CaCuNiTe3 in P3 / r²SCAN (remark: the magnetic order is undecided) / maximum local magnetic moment: 0.71 μ_B / saturation magnetisation μ_0M_s: 0.01 T / spin polarization ratio at the Fermi energy (absolute value): 10 %
vanadium monoselenide in R-3m / r2SCAN+rVV10 / maximum local magnetic moment: 2.43 μ_B / saturation magnetisation μ_0M_s: 0.00 T / ferromagnetic stabilization energy relative to the lowest competing magnetic order: -217.1 meV per magnetic atom
Cs3PdO2 in P42/mnm / r²SCAN (remark: the magnetic order is undecided) / maximum local magnetic moment: 0.46 μ_B / saturation magnetisation μ_0M_s: 0.07 T / ferromagnetic stabilization energy relative to the lowest competing magnetic order: 0.0 meV per magnetic atom
Sc2Ta2N in P4/nmm / r²SCAN / maximum local magnetic moment: 0.64 μ_B / spin polarization ratio at the Fermi energy (absolute value): 1 %
copper aluminate in C2/m / r2SCAN+U+rVV10 / maximum local magnetic moment: 0.70 μ_B / saturation magnetisation μ_0M_s: 0.00 T / ferromagnetic stabilization energy relative to the lowest competing magnetic order: -16 meV per magnetic atom
TcClF3 in Pc / r2SCAN+rVV10 / maximum local magnetic moment: 1.50 μ_B / saturation magnetisation μ_0M_s: 0.00 T / ferromagnetic stabilization energy relative to the lowest competing magnetic order: -13 meV per magnetic atom
LaYIrO5 in C2/m / r²SCAN (remark: the magnetic order is undecided) / maximum local magnetic moment: 0.45 μ_B / saturation magnetisation μ_0M_s: 0.00 T / spin polarization ratio at the Fermi energy (absolute value): 0.00 % / ferromagnetic stabilization energy relative to the lowest competing magnetic order: -2 meV per magnetic atom
Mn2VS3 in Immm / r2SCAN+rVV10 / maximum local magnetic moment: 4.24 μ_B / saturation magnetisation μ_0M_s: 0.00 T / ferromagnetic stabilization energy relative to the lowest competing magnetic order: -136 meV per magnetic atom
CrCoNiCuH4 in Cm / r²SCAN / maximum local magnetic moment: 2.52 μ_B / saturation magnetisation μ_0M_s: 0.00 T / spin polarization ratio at the Fermi energy (absolute value): 0.00 % / ferromagnetic stabilization energy relative to the lowest competing magnetic order: -133 meV per magnetic atom
Mn2GeTe4 in P-4m2 / r2SCAN+rVV10 / maximum local magnetic moment: 4.08 μ_B / saturation magnetisation μ_0M_s: 0.00 T / ferromagnetic stabilization energy relative to the lowest competing magnetic order: -441 meV per magnetic atom
NiPd2F6 in P21/c / r2SCAN+U+rVV10 / maximum local magnetic moment: 1.73 μ_B / saturation magnetisation μ_0M_s: 0.00 T / ferromagnetic stabilization energy relative to the lowest competing magnetic order: -64 meV per magnetic atom
Ti2TcO6 in Pbcn / r²SCAN / maximum local magnetic moment: 1.65 μ_B / saturation magnetisation μ_0M_s: 0.37 T
Cr2InAs3 in P3 / r2SCAN+rVV10 (remark: the magnetic order is undecided) / maximum local magnetic moment: 3.05 μ_B / saturation magnetisation μ_0M_s: 0.20 T / spin polarization ratio at the Fermi energy (absolute value): 16 % / ferromagnetic stabilization energy relative to the lowest competing magnetic order: -16 meV per magnetic atom
Hf2Nb2Fe4Ge3Si4 in Cmm2 / r²SCAN / maximum local magnetic moment: 2.70 μ_B / saturation magnetisation μ_0M_s: 0.00 T / spin polarization ratio at the Fermi energy (absolute value): 0.00 % / ferromagnetic stabilization energy relative to the lowest competing magnetic order: -4 meV per magnetic atom
FeScMoO4 in Imma / r2SCAN+U / maximum local magnetic moment: 3.37 μ_B / saturation magnetisation μ_0M_s: 0.00 T / ferromagnetic stabilization energy relative to the lowest competing magnetic order: -107.4 meV per magnetic atom
V3Mn4Ga in R3 / r²SCAN / maximum local magnetic moment: 3.20 μ_B / saturation magnetisation μ_0M_s: 0.55 T / spin polarization ratio at the Fermi energy (absolute value): 42 %